Computed values

- Ti$_3$Nb$_3$Bi$_2$(10-10) slab [R32], 8.7 Å film: PBEsol mean distance to the closest neighbouring atom 2.694 Å, separation of the film's two opposite outermost atomic planes 7.022 Å, separation of the closest pair of atoms 2.591 Å
- HfCoSi, (110) slab, about 8 Å thick (on the ordered crystal's own axes), with Pt for the outermost Co: PBEsol work function 4.3 eV
- Ba2ZrTiO6 [Fm-3m], neutral Ti vacancy, 40-atom cell, from the pure elements: PBEsol E$_{form}$ 15.6 eV
- anatase-type ZrO$_2$(001) slab, 5.3 Å film: HSE06@PBE IP 7.1 eV
- ordered WGe$_{0.5}$Si$_{0.5}$(11-20) slab [P-6m2], 9.4 Å film: r²SCAN surface energy 2.3 J/m^2
- TiO$_2$(001) slab [Pnma], 4.5 Å film: Buckingham (force field) surface energy 0.7 J/m^2 [lab value: TiO2 (rutile, P42/mnm): mean surface energy 2.2 J/m² (anhydrous surface)]
- B20 AuBe: PBEsol E$_f$ -0.2 eV per atom
- RhAl$_5$ [Amm2]: PBEsol cell parameter a 4.432 Å, unit cell dimension b 2.963 Å, c 13.80 Å